Within harmonic transition-state theory on optB88-vdW//rev-vdW-DF2, B–O bond cleavage in adsorbed BO on Ru(0001), leaving B* and O* (remark: the same calculation in rev-vdW-DF2 missed its lab check on barriers) is found to have a decadic logarithm of the forward rate coefficient in s⁻¹ at 200 °C of -8.3, a decadic logarithm of the forward rate coefficient in s⁻¹ at 300 °C of -4.7, a decadic logarithm of the forward rate coefficient in s⁻¹ at 400 °C of -2.2 and a log10 k_b (s⁻¹ per site, unit coverages) at 300 °C of 0.0.
Within harmonic transition-state theory on r2SCAN+rVV10//rev-vdW-DF2, MoBr(ads) + H(ads) → Mo(ads) + HBr(ads) on Si-terminated tetragonal MoSi₂(112) (remark: the same calculation in rev-vdW-DF2 missed its lab check on barriers) is found to have a log10 of the forward rate constant in s⁻¹ at 200 °C, per site at unit coverages of -16.2, a log10 of the forward rate constant in s⁻¹ at 300 °C, per site at unit coverages of -11.1, a log10 of the forward rate constant in s⁻¹ at 400 °C, per site at unit coverages of -7.5 and a log10 k_b (s⁻¹ per site, unit coverages) at 300 °C of 11.3.
Within harmonic transition-state theory on optB88-vdW//rev-vdW-DF2, the reaction Rh(MeCp)(chd)* → Rh(chd)* + (MeCp)* on Rh(111) (chd: 1,3-cyclohexadiene) (remark: the same calculation in rev-vdW-DF2 missed its lab check on barriers; the path may rise further; only an estimate, as no saddle converged) is found to have a decadic logarithm of the forward rate coefficient in s⁻¹ at 200 °C of 8.5, a decadic logarithm of the forward rate coefficient in s⁻¹ at 300 °C of 9.1, a decadic logarithm of the forward rate coefficient in s⁻¹ at 400 °C of 9.6, a log10 k_b (s⁻¹ per site, unit coverages) at 300 °C of -8.8 and a log10 of the fraction of gas-phase collisions with the surface that lead to reaction at 300 °C of 0.0.
the bond scission of adsorbed CH₃NC that gives CH₂NC* and H* on molybdenum (110) was studied in harmonic transition-state theory on optB88-vdW//rev-vdW-DF2 (remark: the same calculation in rev-vdW-DF2 missed its lab check on barriers), where its decadic logarithm of the forward rate coefficient in s⁻¹ at 200 °C equals 3.2, its decadic logarithm of the forward rate coefficient in s⁻¹ at 300 °C equals 4.8, its decadic logarithm of the forward rate coefficient in s⁻¹ at 400 °C equals 6.0 and its log10 k_b (s⁻¹ per site, unit coverages) at 300 °C equals 4.9.
Within harmonic transition-state theory on r2SCAN+rVV10//rev-vdW-DF2, AlH(CH₂CHCH₂)* → AlH* + CH₂CHCH₂* on Al/Co-terminated CoAl(110) (remark: the same calculation in rev-vdW-DF2 missed its lab check on barriers; the barrier may be too low, as DFT didn't follow the whole path; the slab's lower magnetic state isn't used) is found to have a decadic logarithm of the forward rate coefficient in s⁻¹ at 200 °C of 0.8, a decadic logarithm of the forward rate coefficient in s⁻¹ at 300 °C of 3.1, a decadic logarithm of the forward rate coefficient in s⁻¹ at 400 °C of 4.7 and a log10 k_b (s⁻¹ per site, unit coverages) at 300 °C of 3.3.
the bond scission of adsorbed Ir(CH₂CHCH₂)₃ that gives Ir(CH₂CHCH₂)₂(CH₂CHCH)* and H* on iridium (211) was studied in harmonic transition-state theory on rev-vdW-DF2 (remark: this method missed its lab check on barriers), where its decadic logarithm of the forward rate coefficient in s⁻¹ at 200 °C equals 12.4, its decadic logarithm of the forward rate coefficient in s⁻¹ at 300 °C equals 12.5, its decadic logarithm of the forward rate coefficient in s⁻¹ at 400 °C equals 12.7, its log10 k_b (s⁻¹ per site, unit coverages) at 300 °C equals 4.3 and its log10 of the fraction of gas-phase collisions with the surface that lead to reaction at 300 °C equals 0.0.
the reaction Ta(NH)Br2* + H* → Ta(NH)Br* + HBr* on N-terminated ε-TaN(10-11) was studied in harmonic transition-state theory on RPBE//rev-vdW-DF2 (remark: a much lower path may exist; only an estimate, as no saddle converged), where its log10 of the forward rate constant in s⁻¹ at 200 °C, per site at unit coverages equals -22.4, its log10 of the forward rate constant in s⁻¹ at 300 °C, per site at unit coverages equals -15.8, its log10 of the forward rate constant in s⁻¹ at 400 °C, per site at unit coverages equals -11.3 and its log10 k_b (s⁻¹ per site, unit coverages) at 300 °C equals 4.1.
Within harmonic transition-state theory on optB88-vdW//rev-vdW-DF2, CH₃CH₂CH₂CH₂* → CH₃CH₂CH₂CH* + H* on the Si-terminated CoSi₂(111) surface (remark: the same calculation in rev-vdW-DF2 missed its lab check on barriers) is found to have a decadic logarithm of the forward rate coefficient in s⁻¹ at 200 °C of 6.4, a decadic logarithm of the forward rate coefficient in s⁻¹ at 300 °C of 7.5, a decadic logarithm of the forward rate coefficient in s⁻¹ at 400 °C of 8.2 and a log10 k_b (s⁻¹ per site, unit coverages) at 300 °C of 9.7.
the reaction N2H4* + Br* → NH2NH* + HBr* on W(110) was studied in harmonic transition-state theory on rev-vdW-DF2 (remark: this method missed its lab check on barriers; a lower path, on which other bonds change too, may exist), where its log10 of the forward rate constant in s⁻¹ at 200 °C, per site at unit coverages equals -8.0, its log10 of the forward rate constant in s⁻¹ at 300 °C, per site at unit coverages equals -4.1, its log10 of the forward rate constant in s⁻¹ at 400 °C, per site at unit coverages equals -1.4 and its log10 k_b (s⁻¹ per site, unit coverages) at 300 °C equals 4.2.
the reaction Al(CH3)2(Cp)* → Al(CH3)(Cp)* + CH3* on Al-terminated Al3Ta(110) was studied in harmonic transition-state theory on rev-vdW-DF2 (remark: this method missed its lab check on barriers; only an estimate, as no saddle converged), where its decadic logarithm of the forward rate coefficient in s⁻¹ at 200 °C equals 6.8, its decadic logarithm of the forward rate coefficient in s⁻¹ at 300 °C equals 7.9, its decadic logarithm of the forward rate coefficient in s⁻¹ at 400 °C equals 8.6, its log10 k_b (s⁻¹ per site, unit coverages) at 300 °C equals 8.4 and its log10 of the fraction of gas-phase collisions with the surface that lead to reaction at 300 °C equals 0.0.